First-principles data

With GGA-PBE, we obtain for VMoN2 (P63/mmc) ((0001) in-plane biaxial strain of -1.6%) a calculated band gap of 0.00 eV.

With PET-OMAD-S (machine-learned potential), we obtain for YSc2AlN4 (I4/mmm) a shear modulus (Hill average) of 134.3 GPa, a Young's modulus (Hill average) of 327.9 GPa, an elastic constant C11 of 352.1 GPa, an elastic constant C12 of 87.11 GPa, an elastic constant C13 of 114.0 GPa and an elastic constant C33 of 439.3 GPa.

With DFT-LDA, we obtain for CaMn2SbBi (P3m1) (uniaxial strain ∥ [11-20]: +1.6%, transverse dimensions constant) a largest spin moment on one atom of 3.322 μB.

Calculations on SrPd2PAs (P4mm) with GGA-PBE yield a lattice constant a of 4.269 Å, a lattice constant c of 5.374 Å, a density of 6.892 g/cm³ and a mean distance to the nearest neighbour of 2.652 Å.

Calculations on Cd4SSe2Te (P3m1) with DFT-LDA yield a lowest optical phonon at the zone centre (negative if imaginary) of 20.62 cm⁻¹.

With GGA-PBE, we obtain for TiVMoSi6 (P2) a formation energy of -0.51 eV per atom.

With GGA-PBEsol, we obtain for YAlN2 (P4/mmm) (on the lattice of YScN2) a shear modulus (Hill average) of 111.5 GPa, a Young's modulus (Hill average) of 261.3 GPa, an elastic constant C11 of 301.5 GPa, an elastic constant C12 of 18.39 GPa, an elastic constant C13 of 78.43 GPa and an elastic constant C33 of 242.4 GPa.

With DFT-LDA, we obtain for FeI2 (P-3m1) (uniaxial strain ∥ [11-20]: +2%, transverse dimensions constant) a net magnetic moment of 0.00 μB per atom.

Calculations on SnGe2Sb2Te6 (R3m) with MS2 (remark: doubtful: the average over energy may be far from the value at the Fermi level itself, and can even change the other way) yield a density of states within about 0.4 eV of the Fermi level of 0.235 states/eV per atom.

Calculations on Cs2AuMnCl6 (P-3m1) with GGA-PBE yield a volume of 30.2 Å³ per atom.

With HSE06@PBE, we obtain for InAl5As6 (P3m1) a calculated band gap of 1.61 eV.

With GGA-PBE, we obtain for CsAuCuCl3 (Ama2) (remark: without LO-TO splitting) a highest zone-center phonon frequency of 285 cm⁻¹.